{"compound": "ordered In0.5Ga0.5P0.5As0.5", "space_group": "No. 115", "system": "neutral P on the As site, 32-atom cell, from the pure elements", "method": "HSE", "defect formation enthalpy ΔHf [eV]": 0.0}
{"compound": "Sr2Rh4BiSb3", "space_group": "C222", "system": "neutral Rh vacancy (site 2 of 3), 30-atom cell, from the pure elements", "method": "GGA-PBEsol", "defect formation enthalpy ΔHf [eV]": 0.8}
{"compound": "Rh2ZnIn5", "space_group": "P42/m", "system": "neutral In-on-Zn antisite, 32-atom cell, from the pure elements", "method": "PET-OMat-S (machine-learned potential)", "defect formation enthalpy ΔHf [eV]": 0.1}
{"compound": "Ba2AuGa3Al4", "space_group": "No. 115", "system": "neutral Al on the Ga site (5-fold site), 30-atom cell, from the pure elements", "method": "r²SCAN", "defect formation enthalpy ΔHf [eV]": 0.4}
{"compound": "MgLa2Pd3As4", "space_group": "No. 115", "system": "neutral La-site vacancy, 40-atom cell, from the pure elements", "method": "r²SCAN", "defect formation enthalpy ΔHf [eV]": 3.9}
{"compound": "Hf4NbCN4", "space_group": "No. 160", "system": "neutral Hf-site vacancy (site 1 of 4), 30-atom cell, from the pure elements", "method": "PET-OMat-S (machine-learned potential)", "defect formation enthalpy ΔHf [eV]": 2.3}
{"compound": "ScZrCu10", "space_group": "No. 47", "system": "neutral interstitial B, 24-atom cell, from the pure elements", "method": "GGA-PBEsol", "defect formation enthalpy ΔHf [eV]": 0.4}
{"compound": "Pt4Si", "space_group": "P4/nmm", "system": "neutral H interstitial, 40-atom cell, Si-rich", "method": "r²SCAN", "defect formation enthalpy ΔHf [eV]": 0.4}
{"compound": "Zr2Mo3Si4", "space_group": "No. 14", "system": "neutral interstitial Ar, 36-atom cell, from the pure elements", "method": "r²SCAN", "defect formation enthalpy ΔHf [eV]": 10.4}
{"compound": "Ca4Cu", "space_group": "P-1", "system": "neutral Ca vacancy (7-fold site), 30-atom cell, Cu-rich", "method": "SevenNet-0 (machine-learned potential)", "remark": "doubtful: a label or description may not fit the structure that was computed", "defect formation enthalpy ΔHf [eV]": 0.7}
{"compound": "Sn2Si5", "space_group": "No. 12", "system": "neutral Sn-site vacancy (next to 3 Si and 1 Sn), 42-atom cell, Sn-rich", "method": "vdW-DF-cx", "remark": "doubtful: it includes the strain energy of another functional's geometry", "defect formation enthalpy ΔHf [eV]": 2.5}
{"compound": "InGa3Al2As6", "space_group": "No. 1", "system": "neutral As interstitial, 24-atom cell, from the pure elements", "method": "GGA-PBEsol", "defect formation enthalpy ΔHf [eV]": 2.9}
{"compound": "TaW4MoN6", "space_group": "No. 156", "system": "neutral W-site vacancy (site 3 of 4), 48-atom cell, from the pure elements", "method": "r2SCAN+D3(BJ)", "defect formation enthalpy ΔHf [eV]": 1.2}
{"compound": "Pb3Sn2SSe4", "space_group": "No. 139", "system": "neutral Pb on the Sn site, 30-atom cell, from the pure elements", "method": "vdW-DF-cx", "remark": "doubtful: it includes the strain energy of another functional's geometry", "defect formation enthalpy ΔHf [eV]": -0.2}
{"compound": "2H-niobium(IV) selenide", "space_group": "No. 194", "system": "neutral Se-site vacancy, 24-atom cell, Se-rich", "method": "rev-vdW-DF2", "defect formation enthalpy ΔHf [eV]": 2.4}
{"compound": "Al6NAsSb4", "space_group": "No. 5", "system": "neutral Sb-site vacancy (site 1 of 4), 36-atom cell, from the pure elements", "method": "r²SCAN", "defect formation enthalpy ΔHf [eV]": 2.3}